DFT results

r2SCAN+rVV10 run on clean (0001) surface of ruthenium, HfCl4 adsorbed on a full inhibitor layer of 3-hexyne (bound by hexyne → C6H9* + ½ H2; 3.2 per nm²), less one molecule per cell,, 1.57 nm² periodic slab model (remark: it binds more strongly between the inhibitors) finished: shortest Hf–H distance between the molecule and an inhibitor (Hf in the molecule, H in the inhibitor) = 3.23 Å, h(Hf) of the precursor above the uppermost heavy atom of the unperturbed layer = 2.5 Å, net molecular charge in the adsorbed state (Bader partitioning) = 0.00 e